Crystal, Space group, Case, Method, Remark, Result
ScHf3Pt2, -, "film with its surfaces parallel to the (110) planes, ~8 Å thick, indexed on the ordered crystal's axes, outermost Sc replaced by Y", rev-vdW-DF2, -, density of electronic states g(E) within roughly 0.2 eV on either side of the Fermi level 0.928 states/eV per atom
Ta3Ni2, #139, "(110) facet, t_film = 6.7 Å", GGA-PBEsol, -, density of electronic states g(E) within roughly 0.2 eV on either side of the Fermi level 1.313 states/eV per atom
Sc6Zn5Sn, Cmmm, "(010) surface, 21.3 Å film", r²SCAN, -, density of electronic states g(E) within roughly 0.2 eV on either side of the Fermi level 0.900 states/eV per atom
BaZn2Al, R3m, -, r²SCAN, -, density of electronic states g(E) within roughly 0.2 eV on either side of the Fermi level 0.698 states/eV per atom; mean Fermi speed 4.007 10⁵ m/s
Y5PdIn4, P4/mmm, "(101) surface, 13.8 Å film", HSEsol, -, density of electronic states g(E) within roughly 0.2 eV on either side of the Fermi level 0.585 states/eV per atom
MnIr4, #87, "(110) facet, t_film = 4.2 Å", GGA-PBEsol, not the ground state, density of electronic states g(E) within roughly 0.2 eV on either side of the Fermi level 1.505 states/eV per atom; spin polarization near the Fermi level 8.56 %; largest on-site spin moment 2.774 μ_B
Rh2Sn, #62, "(110) facet, t_film = 10.0 Å", rev-vdW-DF2, -, density of electronic states g(E) within roughly 0.2 eV on either side of the Fermi level 0.918 states/eV per atom
ScIrGa2, -, "film with its surfaces parallel to the (110) planes, ~8 Å thick, indexed on the ordered crystal's axes, outermost Sc replaced by Y", HSE, -, density of electronic states g(E) within roughly 0.2 eV on either side of the Fermi level 0.461 states/eV per atom
CaZn, #166, "(11-20) facet, t_film = 10.9 Å", GGA-PBEsol, -, density of electronic states g(E) within roughly 0.2 eV on either side of the Fermi level 0.955 states/eV per atom
ScNiAlN, P4/nmm, "(100) surface, 6.6 Å film", HSE, -, density of electronic states g(E) within roughly 0.2 eV on either side of the Fermi level 0.291 states/eV per atom
La8Zn, #139, "(110) facet, t_film = 7.5 Å", vdW-DF, -, density of electronic states g(E) within roughly 0.2 eV on either side of the Fermi level 1.500 states/eV per atom
Au2Cu2SnBi, I4mm, "(100) surface, 8.4 Å film", AM05, doubtful, density of electronic states g(E) within roughly 0.2 eV on either side of the Fermi level 0.380 states/eV per atom
CaZnGa3, #107, -, r²SCAN, -, density of electronic states g(E) within roughly 0.2 eV on either side of the Fermi level 0.196 states/eV per atom
Pd4NiAl5, #123, -, GGA-PBEsol, -, density of electronic states g(E) within roughly 0.2 eV on either side of the Fermi level 0.326 states/eV per atom; shear modulus (VRH average) 60.50 GPa; Young's modulus E in the Hill approximation 162.4 GPa; c11 214.2 GPa; c12 143.6 GPa; c13 155.1 GPa
YScMn2CSi2, #8, "(010) facet, t_film = 5.5 Å", GGA-PBEsol, -, density of electronic states g(E) within roughly 0.2 eV on either side of the Fermi level 0.699 states/eV per atom; spin polarization near the Fermi level 4.42 %; largest on-site spin moment 1.951 μ_B
MgY4In3, -, "film with its surfaces parallel to the (100) planes, approx. thickness: 10 Å, orientation: {110} (parent cubic basis), substitution: Hg for outermost In", r²SCAN, -, density of electronic states g(E) within roughly 0.2 eV on either side of the Fermi level 0.788 states/eV per atom
NbW, #65, "(010) facet, t_film = 11.3 Å", rMS-RPBEl, -, density of electronic states g(E) within roughly 0.2 eV on either side of the Fermi level 0.805 states/eV per atom
ScRu4Sn6, #121, "(001) facet, t_film = 4.9 Å", GGA-PBEsol, doubtful, density of electronic states g(E) within roughly 0.2 eV on either side of the Fermi level 1.169 states/eV per atom
YPdNiIn, -, "film with its surfaces parallel to the (110) planes, ~9 Å thick, outermost In replaced by Pb", optB88-vdW, -, density of electronic states g(E) within roughly 0.2 eV on either side of the Fermi level 0.705 states/eV per atom
MnCo4Pd, #10, "(110) facet, t_film = 4.4 Å", r²SCAN, -, density of electronic states g(E) within roughly 0.2 eV on either side of the Fermi level 0.598 states/eV per atom; largest on-site spin moment 4.162 μ_B
SrAgCu, #187, "(11-20) facet, t_film = 8.9 Å", GGA-PBEsol, -, density of electronic states g(E) within roughly 0.2 eV on either side of the Fermi level 0.448 states/eV per atom
Hf2AlB6, -, "film with its surfaces parallel to the (10-10) planes, thickness ≈ 9 Å, indexed as {11-20} in the underlying hexagonal cell, Zr substituted for the outermost Hf", HSEsol+SOC, doubtful, density of electronic states g(E) within roughly 0.2 eV on either side of the Fermi level 0.267 states/eV per atom
ZrTiSi2, Pmn21, -, GGA-PBEsol, -, density of electronic states g(E) within roughly 0.2 eV on either side of the Fermi level 0.295 states/eV per atom
YZnNiGe2, I-4m2, "(100) surface, 8.0 Å film", r²SCAN, -, density of electronic states g(E) within roughly 0.2 eV on either side of the Fermi level 0.486 states/eV per atom